DFT results

formula & symmetry & theory & remark & formation energy per atom [eV/atom] \\
\hline
Y2PtO2 & #139 & WC & - & -2.73 \\
lanthanum sulfide chloride & #62 & DFT-LDA & doubtful: it includes the strain energy of another functional's geometry & -2.46 \\
CaPbCdO2Br2 & Cm & r2SCAN+rVV10 & - & -1.87 \\
Li2RaSnSe4 & #121 & DFT (r2SCAN) & - & -1.34 \\
Ta2HfW5 & #25 & MS-B86bl & - & 0.13 \\
HfSn4Se9Te & #156 & optB88-vdW & - & -0.48 \\
In2AlN2As & #156 & PET-OMat-S (machine-learned potential) & - & -0.15 \\
AgHg2GaTe4 & #121 & AM05 & - & -0.21 \\